First-principles data

- rocksalt calcium polonide: r2SCAN cell volume per atom 35 Å³/atom
- Zr₁₅VO₃₂ (P1): r2SCAN, with HSE06's ε∞ highest zone-centre vibrational frequency including the LO shift 820 cm-1
- Rb₂BaBr₄ (I4̄2d): a thermal average over PBEsol's bands (fitted to HSE06's, with spin-orbit coupling) HSE06 hole conductivity mass m*_cond 3.783 m_0
- ScInS₃ (Cmc2₁): r2SCAN+rVV10 LTC in the direction of easiest heat flow at 300 K from the phonon Boltzmann equation at the r2SCAN level 8.28 W/(m K)
- K₂Cd₂Ge₂O₇ (C222₁): PBE0 cell volume per atom 17 Å³/atom
- Cu₂ZnGeSe₂S₂ (Pmn2₁): phonons at Γ and the response to a field (r2SCAN) total (electronic + ionic) dielectric constant passed to AMSET 10.9, effective POP energy 30 meV
- CaCu₃Sn₄O₁₂ (Im3̄): the spin-polarised Bethe-Salpeter equation (on G0W0's levels from HSE06) BSE energy of the first d-d exciton 1.40 eV
- Yb₂Zn₁₇ (R3̄m): r2SCAN temperature coefficient of the phonon-limited resistivity at 300 K in r2SCAN 0.351 % per K
- Ba₄Zr₃O₁₀ (I4/mmm): r2SCAN+rVV10 calculated direct band gap 3.86 eV
- Sr(SH)Br (P6₃mc): an optimally tuned hybrid with spin-orbit coupling calculated bandgap 6.4 eV
- cadmium metatantalate (Pbcn): HSE06 HSE06 BTE lattice thermal conductivity κ_L in the best-conducting direction at 300 K 4.51 W/(m K)
- Hf₇ZrO₁₆ (P1): r2SCAN incompressibility 220 GPa
- sulvanite-type copper tantalum telluride: a model fitted to full electron-phonon transport (PBEsol, on bands fitted to HSE06's, with spin-orbit coupling) optimal orientation-averaged n-type S²σ from a model fitted to full e-ph matrix elements 32 μW/(cm K²)
- BiSb₃Te₆ (R3m), temperature: 300, bands: hse06, doping: 19: r2SCAN's bands fitted to HSE06's (with spin-orbit coupling) band gap E_g used in the calculation (HSE06 including spin–orbit interaction, overlap counted as negative) 0.11 eV
- Sc4AsSe3 (Pm-3m): anisotropic Eliashberg theory in r2SCAN anisotropic Migdal–Eliashberg critical temperature T_c calculated with r²SCAN 2.0 K
- Rb₂OsO₂F₄ (I4/mmm): rev-vdW-DF2 theoretical density 4.84 g/cm3, formation energy with respect to competing phases 24 meV atom⁻¹